Calculated properties

1. the reaction Ta(CH3)3Cl2* → Ta(CH2)(CH3)2Cl2* + H* on Al-terminated Al3Ta(110) precovered with 5.0 C2H5 per nm², 1.4 nm² cell: harmonic transition-state theory on optB88-vdW//rev-vdW-DF2 (remark: the same calculation in rev-vdW-DF2 missed its lab check on clean surfaces' barriers; the layer rearranges into a higher form than its reference, and a lower one may exist; a lower path may have been missed; may be too fast, as any rise to the separated fragments isn't counted) log10 of the rate constant of the forward reaction in s⁻¹ at 200 °C -9.4, log10 of the rate constant of the forward reaction in s⁻¹ at 300 °C -5.8, log10 of the rate constant of the forward reaction in s⁻¹ at 400 °C -3.2, log10(sr) at 300 °C, with sr the reactive sticking coefficient without blocking by the layer -18.0
2. ordered Hf0.5Zr0.5O2 (space group Pc), pair made of a La atom occupying a Hf lattice site and an Al atom occupying a Zr lattice site, polar orthorhombic phase, Hf and Zr in alternate (001) planes, charge -1, spin 1/2, about C1 symmetry, nucleus: Hf with 7 O at 2.05 to 2.20 Å, 3.27 Å from the atom with the most spin: HSE06 (remark: this charge is never the stable one; the isotropic part lacks core polarization) ¹⁷⁷Hf isotropic hyperfine parameter a_iso -9.50 MHz, ¹⁷⁷Hf anisotropic hyperfine parameter b (A∥ = a + 2b) -0.36 MHz
3. rutile SnO2(110) bearing terminal and bridging OH at 4.7 and 4.7 nm⁻² respectively, Si atom (in Cl5Si2; bonded to 3 Cl and Si) of the adsorbed product of the step O-H* + Si2Cl6 → O-Si(SiCl3)Cl2* + HCl (SiCl3 = trichlorosilyl), coverage 0.78 per nm²: PBEsol ΔSCF on r²SCAN+rVV10 geometries (remark: its lab check passed, but had no case like this; the product may have lower forms) Si 2p3/2 BE (vs. E_vac of the adsorbate-free surface, one-point calibration to experiment) 107.74 eV
4. amorphous In-Ga-Zn oxide (In:Ga:Zn = 1:2:1), O atom (bonded to 3 In; 3.01 Å from the defect) at interstitial H (charge +1; as a hydroxyl; nearest metals Zn at 2.4 Å, Ga at 2.4 Å, In at 2.6 Å, In at 2.6 Å and In at 2.7 Å): HSE06 on r²SCAN geometries (remark: such values missed their lab check; a learned potential made the glass) ¹⁷O quadrupole coupling constant (C_Q) 5.31 MHz
5. (11-20) surface of AlN, otherwise clean, reaction H2O(g) + H* → OH* + H2(g) (exchange with a surface group; the molecule's H atom bonds to the surface group's H atom, and the rest of the molecule stays on the surface) at a surface Al atom, 1.07 nm² cell: r²SCAN+rVV10 (remark: not checked against measurements; a lower path may exist; the saddle may be that of another motion) reaction barrier with respect to the adsorbed initial state 1.40 eV, energy of the transition state with respect to the infinitely separated reactants -0.75 eV, activation barrier for the reverse reaction, starting from the adsorbed products 0.20 eV, overall Ea (max. rise from any state to a later state, incl. desorption) 1.48 eV
6. hydroxylated α-Al2O3(0001), with 15.3 bridging OH per nm², F atom (in HF, which has no bond to the surface; bonded to H; accepting an H bond from O, donating an H bond to O) of reacted atomic F (turned into HF (with H from the slab, with no bond to the surface)), coverage 0.73 per nm²: r²SCAN on r²SCAN+rVV10 geometries (remark: other products may be lower) ground-state QTAIM charge of F -0.83 e, Bader charge on core-ionised F, counting the hole's positive charge -0.01 e, Bader electrons gained by the adsorbate upon core-hole creation (overestimates the charge transfer) 0.17
7. o-hafnium oxide (space group Pca21), W atom occupying a Hf lattice site, charge 0, spin 1, about C1 symmetry, nucleus: W with 7 O at 2.04 to 2.25 Å, part of the defect and with the most spin: r²SCAN on HSE06 geometries (remark: transition-metal guests' couplings missed their lab check; the electron may be partly the host's own; the orbital term is left out, and may be large; the isotropic part lacks core polarization; in a test radical the isotropic part was over 25% off the all-electron value) dipolar hyperfine constant T(¹⁸³W) (A∥ = A_iso + 2T) 7.75 MHz
8. HCOOH* → COOH* + H* on Rh(111) with 1.3 hfac ligands per nm² preadsorbed, 1.57 nm² cell, hfac: hexafluoroacetylacetonate: r²SCAN+rVV10//rev-vdW-DF2 (remark: the same calculation in rev-vdW-DF2 missed its lab check on clean surfaces' barriers; the slab's lower magnetic state isn't used; the clean surface's value is doubtful; the clean surface's cell may differ in width) transition-state energy relative to that on the clean surface, both referenced to the gas phase -0.15 eV
9. amorphous gallium zinc oxide with an atomic Ga:Zn ratio of 2:1, Zn atom (bonded to 4 O; 3.93 Å from the defect) at interstitial H (charge +1; as a hydroxyl; nearest metals Ga at 2.4 Å, Zn at 2.4 Å, Ga at 2.6 Å, Ga at 3.1 Å and Ga at 3.3 Å): r2SCAN (remark: not checked against measurements; a learned potential made the glass; without the cell's charged background, about 0.2 eV higher per unit of positive charge; with the core hole its sign may differ) initial-state Zn 1s core-level shift (CLS) from the mean Zn binding energy in the defect-free film 0.30 eV, initial-state zinc 1s core-electron binding energy minus that of the same atom without the defect 0.15 eV
10. amorphous gallium zinc oxide with an atomic Ga:Zn ratio of 1:2, O atom (of a hydroxyl; neighbours Ga at 1.87 Å (which has 4 O), Zn at 2.03 Å (4 O); H at 0.976 Å; 0.98 Å from the defect) at interstitial H (charge -1; as a hydroxyl; nearest metals Ga at 2.3 Å, Zn at 2.4 Å, Ga at 2.6 Å, Ga at 2.7 Å and Zn at 2.8 Å): LAK ΔSCF on r²SCAN geometries (remark: a learned potential made the glass; it may ionize in a larger cell; metals trap two of the electrons, and in HSE06 such forms are almost never as stable as charge +1; without the cell's charged background, about 0.2 eV higher per unit of positive charge) O 1s BE shift vs. mean O BE of the defect-free film 1.32 eV
11. purple plague (space group Fm-3m), free-standing 0.21 nm thick (110) film, 1 atomic layer: PBEsol on rescaled r²SCAN geometries N(EF) 0.888 states/(eV atom)
12. H2 adsorbed on the Si-terminated Mo3Si(110) surface precovered with 8.9 Si atoms/nm², 1.35 nm² cell: rev-vdW-DF2 (remark: this method missed its lab check on clean surfaces; it binds differently on the clean surface) adsorption energy penalty vs. the clean surface (positive = weaker binding) 0.30 eV
13. initially unpassivated silicon (111), 2×2 adatom model with rest atoms, after adsorbing 10.4 bromine atoms per nm², removal of one surface atom as SiBr2(g), 1.53 nm² cell: HSE06//r²SCAN+rVV10 (remark: not checked against measurements; a rebuilt layer, which a real surface needn't reach; an upper bound) removal energy of the most easily removed site found, with surface species providing any ligands 1.33 eV
14. amorphous In-Ga-Zn oxide (In:Ga:Zn = 2:1:2), O atom (bonded to 1 In and 2 Ga; 3.89 Å from the defect) at interstitial H (charge +1; as a hydroxyl; nearest metals Zn at 2.5 Å, Zn at 2.5 Å, Ga at 2.5 Å, In at 2.7 Å and In at 3.2 Å): HSE06 on r²SCAN geometries (remark: such values missed their lab check; a learned potential made the glass) ¹⁷O quadrupole coupling constant (C_Q) 5.87 MHz
15. B-niobium pentoxide (space group C2/c), interstitial Fe atom: HSE06 (remark: a lower state may be missing; less sure for a partly filled d or f shell; an unsure finite-size correction; the carriers may be the host's own; a charge may not be stable; the host's gap is unsure; this method missed its lab check) trap level Et − Ev (6+/3+) 0.71 eV, trap depth Ec − Et (6+/3+) 3.37 eV
16. amorphous indium zinc oxide with an atomic In:Zn ratio of 1:2, Zn atom (bonded to 3 O and 1 H; to 4 O without the defect; 1.85 Å from the defect) at an O vacancy holding one H (charge -1; as H on metal; the missing O was bonded to 4 Zn; nearest metals Zn at 1.8 Å, Zn at 1.8 Å, Zn at 2.0 Å, Zn at 2.1 Å and Zn at 2.9 Å): r2SCAN (remark: such values missed their lab check; a learned potential made the glass; it may ionize in a larger cell; metals trap two of the electrons, and in HSE06 such forms are almost never as stable as charge +1) ⁶⁷Zn quadrupole coupling C_Q (eQV_zz/h) 24.2 MHz, quadrupolar asymmetry parameter ηQ 0.37
17. aqueous cleavage of the Si-O bond of SiF-O at a bridgehead of the cage Si(OSiH2O)3SiH (a cluster model of SiO2) by H3PO4, 3 further explicit waters, etchant at 1 mol/L, associative path: ωB97M-V/SMD//B3LYP-D4 (remark: this method missed its lab check; the change with temperature is unreliable) Δ‡G at 80 °C (greatest increase from the reactants or any preceding local minimum) 74.1 kJ/mol, log10 of the per-bond transition state theory rate in s⁻¹ at 80 °C in 1 M etchant 1.9, Δ‡G at 160 °C (greatest increase from the reactants or any preceding local minimum) 92.5 kJ/mol, log10 of the per-bond transition state theory rate in s⁻¹ at 160 °C in 1 M etchant 1.8
18. amorphous mixed oxide of indium, gallium and zinc in the atomic proportions 1:1:2, In atom (with a share of the trapped electrons; neighbours O at 2.14, 2.20 and 2.21 Å; nearest metal Zn at 2.57 Å; 1.72 Å from the defect) at an O vacancy holding one H (charge -1; as H on metal; the missing O was bonded to 1 In, 1 Ga and 2 Zn; nearest metals In at 1.7 Å, Zn at 2.1 Å, Zn at 2.2 Å, Ga at 2.6 Å and Ga at 3.5 Å): LAK on r²SCAN geometries (remark: such values missed their lab check, which had only other elements; a learned potential made the glass; metals trap two of the electrons, and in HSE06 such forms are almost never as stable as charge +1) ¹¹⁵In NMR quadrupolar coupling parameter C_Q -402 MHz, quadrupolar asymmetry parameter ηQ 0.56
19. amorphous-phase La2O3, reaction La-O + H2O → La-OH + H-O of one molecule with one La-O bond, at one 2.39 Å bond picked for a low product, with the attacked La bonded to 6 O, and the leaving O to 3 La at angles of 105° and 106° to the bond, in the product: r²SCAN+rVV10 (remark: a learned potential made the glass; other bonds change too; the molecule falls apart with no barrier; the attacked bond doesn't fully break) interatomic distance from the attacked La center to the leaving-group O 2.65 Å, La–O distance (attacked atom to the molecule's O) 2.61 Å, distance of the transferred hydrogen atom from the molecule's oxygen atom 2.56 Å, distance between the leaving-group oxygen and the transferring hydrogen 0.99 Å
20. gaseous SnCl2(NEtMe), name: dichloro(ethylmethylamido)tin: binary-encounter-Bethe (BEB) theory on G0W0 levels//ωB97X-D3(BJ) (remark: not checked against measurements) electron energy at the peak of the ionisation cross section 66 eV
21. interstitial Ga near the interface of amorphous Al2O3 on amorphous InGaZn4O7, 0.2 Å into the amorphous Al2O3 from interface 1, bonded to 4 O at charge +3, bonded to 3 O + 2 Zn at charge +1: HISS (remark: one site in one model; includes a wider rearrangement of the stack; the defect moves or rebonds away from this site; not converged with the cell's size; its depth differs with its charge; the same calculation in HSE06 missed its lab check) thermodynamic transition level ε(+3/+1) relative to the valence band maximum of amorphous InGaZn4O7 3.02 eV
22. H at an interstitial site in amorphous In-Sn oxide (In:Sn = 5:1 at. ratio), mean over sites: HSE06 (relaxed in HSE06) (remark: a learned potential made the glass; not checked against measurements; leaves out levels buried in the valence band, so may be too shallow; some of its traps are shallow in r2SCAN, and may ionise in a larger cell) KS defect level (filled) relative to CBM, q = -1, hydroxyl configuration beside two trapped electrons -0.84 eV
23. gaseous Ga2(tBu)4(CH5N2)2 in the saturated vapor over solid Ga2(tBu)4(CH5N2)2 (CH5N2 has SMILES C[N-]N), molecular crystal, space group P21/c, 2 formula units per primitive cell, hypothetical packing copied from the Al analogue, an ordered model of a disordered crystal: r²SCAN-D4//rev-vdW-DF2 (remark: the same calculation in rev-vdW-DF2 missed its lab check on differences between like compounds; melting and decomposition are ignored; this method overstates metal-organics' vapor pressures, on average over tenfold) molar fraction at a saturation vapour pressure of 1 Torr 1
24. loss of one H atom from adsorbed Hf(NH)Br3 to the Hf/N-terminated HfN(100) surface, leaving HfNBr3* and H*: r²SCAN+rVV10//rev-vdW-DF2 (remark: this method puts whole depositions too far uphill) ΔE of reaction with adsorbates at infinite separation 0.14 eV